Simulation summary

r2SCAN meta-GGA run on TiNbN (space group P4/nmm) finished: elastic constant C33 = 362.7 GPa, elastic constant C44 = 80.38 GPa, Poisson's ratio (Hill average) = 0.322, longitudinal speed of sound in a polycrystal = 7.240 km/s, transverse speed of sound in a polycrystal = 3.708 km/s, elastic Debye temperature = 529.1 K
r2SCAN meta-GGA run on Pt3Se2 (space group R32, No. 155) finished: elastic constant C33 = 219.5 GPa, elastic constant C44 = 11.25 GPa, Poisson's ratio (Hill average) = 0.413, longitudinal speed of sound in a polycrystal = 3.541 km/s, transverse speed of sound in a polycrystal = 1.361 km/s, elastic Debye temperature = 172.7 K